DFT results

crystal; space group; system; method; remark; γ_surf [J/m2]; observed
zinc silicon nitride; P3m1, #156; (11-20)-oriented surface, 7.7 Å film; PET-MAD-S 1.6 (machine-learned potential); -; 1.22; -
ScCdInO4; R3m, #160; (11-20)-oriented surface, 8.5 Å film; SevenNet-l3i5+D3(BJ) (machine-learned potential); -; 1.18; -
brookite titanium(IV) oxide; Pbca, #61; (010)-oriented surface, 13.8 Å film; Buckingham (force field); -; 2.18; TiO2 (brookite, Pbca): mean surface energy 1 J/m² (calorimetry)
ordered PtS0.5Te0.5; P2_1/m, #11; (010)-oriented surface, 5.7 Å film; PBEsol; -; 0.98; -
TiNbO4; Cmmm; (010) surface, 13.5 Å film; SevenNet-l3i5 (machine-learned potential); -; 0.51; -
Co2Si; Pnma; (100) surface, 7.2 Å film; MACE-MPA-0 (machine-learned potential); -; 2.33; -
In3P2As; Imm2; (100) surface, 6.3 Å film; PBE; doubtful: it includes the strain energy of another functional's geometry; 0.60; -
ordered Hf0.5Zr0.5Si; Pmc2_1, #26; (010)-oriented surface, 10.6 Å film; PBE; -; 2.26; -
ThCu2Si2; I4/mmm, #139; (100)-oriented surface, 8.2 Å film; PET-MAD-S 1.6 (machine-learned potential); -; 1.65; -
ordered PbSe0.6Te0.4; C2/m, #12; (100)-oriented surface, 19.1 Å film; LDA; doubtful: it includes the strain energy of another functional's geometry; 0.50; -
MgSiP2; Pna21; (010) surface, 12.1 Å film; PET-OMAD-S (machine-learned potential); -; 0.78; -
Ni3Sn4; C2/m, #12; (001)-oriented surface, 10.0 Å film; PBEsol; -; 1.08; -
Al; Fm-3m; (110) surface, 8.5 Å film; WC; -; 1.15; Al (Fm-3m): mean surface energy 0.98 J/m²
γ-TiCu; P4/nmm; (110) surface, 8.8 Å film; PET-MAD-S 1.6 (machine-learned potential); -; 2.15; -
fluorite-type PtAl2; Fm-3m; (111) surface, 6.8 Å film; MEAM (force field); -; 0.52; -
ordered Hf0.5Ti0.5O2; P2_1, #4; (001)-oriented surface, 5.0 Å film; LDA; doubtful: it includes the strain energy of another functional's geometry; 2.71; -
CoZrP2; P4/nmm; (100) surface, 7.2 Å film; PET-OMat-S (machine-learned potential); -; 1.58; -
MoFe2B4; Immm, #71; (001)-oriented surface, 12.5 Å film; CHGNet 0.3.0 (machine-learned potential); -; 1.10; -
CuPt-ordered Ga2PAs; R3m; (11-20) surface, 6.0 Å film; PBEsol+D3; -; 0.98; -
LaAu2; P6/mmm, #191; (10-11)-oriented surface, 5.4 Å film; PBEsol; -; 0.86; -
VWN2; Imm2, #44; (100)-oriented surface, 7.1 Å film; PBE; -; 2.56; -
ordered Cd0.5Mg0.5Te; P3m1, #156; (11-20)-oriented surface, 4.6 Å film; PBEsol; doubtful: it includes the strain energy of another functional's geometry; 0.26; -
MoAl5; P6_322, #182; (10-10)-oriented surface, 4.3 Å film; r²SCAN; doubtful: it includes the strain energy of another functional's geometry; 1.98; -
hafnium germanate; P2/c, #13; (001)-oriented surface, 4.9 Å film; PET-MAD-S 1.6 (machine-learned potential); -; 1.25; -
ordered AlP0.5Sb0.5; R3m, #160; (11-20)-oriented surface, 8.3 Å film; MACE-MPA-0 (machine-learned potential); -; 0.51; -
TaAl; Cmmm; (010) surface, 14.8 Å film; PBEsol; doubtful: it includes the strain energy of another functional's geometry; 2.22; -
CaCo2As2; I4/mmm; (100) surface, 6.0 Å film; PET-OMat-S (machine-learned potential); -; 1.03; -
zinc germanium dinitride; R3m, #160; (11-20)-oriented surface, 8.1 Å film; BLYP; doubtful: it includes the strain energy of another functional's geometry; 1.04; -
HfNF; P-1, #2; (001)-oriented surface, 10.6 Å film; PET-MAD-S 1.6 (machine-learned potential); -; 1.49; -
CuAu; C2/m, #12; (010)-oriented surface, 9.6 Å film; EAM (force field); -; 1.46; -
NbP; I41md; (110) surface, 4.7 Å film; MACE-MPA-0+D3(BJ) (machine-learned potential); -; 2.52; -
C14 Laves phase NbFe2; P6_3/mmc, #194; (10-10)-oriented surface, 8.1 Å film; PBEsol; -; 3.19; -